DFT results

[HSE06 ΔSCF on r2SCAN+rVV10 geometries] hydroxylated m-HfO2(-111) with terminal and bridging OH coverages of 2.3 and 2.3 nm⁻², surface Hf atom (bonded to 6 O, and to Br of the adsorbate; 1.9 Å below the adsorbate-free surface's top heavy atom) beside intact adsorbed HBr, θ = 0.76 nm⁻² (remark: its lab check passed, but had no case like this; its calibration, in a metal, may not carry over; at best metastable, as a reacted form is lower; less sure for a transition metal in a compound): hafnium 4f7/2 ionisation energy referred to the adsorbate-free surface's vacuum level after calibration against a single measured line = 21.53 eV